H-elimination step cyclo[CH(CH<sub>3</sub>)CH<sub>2</sub>CH<sub>2</sub>CH<sub>2</sub>CH<sub>2</sub>]* → cyclo[C(CH<sub>3</sub>)CH<sub>2</sub>CH<sub>2</sub>CH<sub>2</sub>CH<sub>2</sub>]* + H* on an Rh(211) slab | optB88-vdW//rev-vdW-DF2 (remark: the same calculation in rev-vdW-DF2 missed its lab check) | activation energy from the adsorbed reactant: 0.51 eV | E<sub>TS</sub> − E(gas-phase reactant): -0.43 eV
elementary step CH<sub>3</sub>CCH* → CH<sub>3</sub>C* + CH* on NiAl(110) with mixed Al/Ni termination | optB88-vdW//rev-vdW-DF2 (remark: the same calculation in rev-vdW-DF2 missed its lab check) | activation energy from the adsorbed reactant: 1.56 eV | E<sub>TS</sub> − E(gas-phase reactant): -0.38 eV
the reaction AlCl2* → AlCl* + Cl* on Mo(110) | r2SCAN+rVV10//rev-vdW-DF2 (remark: the same calculation in rev-vdW-DF2 missed its lab check) | activation energy from the adsorbed reactant: 0.04 eV
CH<sub>3</sub>N(CH)NH<sub>2</sub>(a) → CH<sub>3</sub>NCH(a) + NH<sub>2</sub>(a) on the nickel (111) surface | rev-vdW-DF2 (remark: this method missed its lab check) | activation energy from the adsorbed reactant: 0.33 eV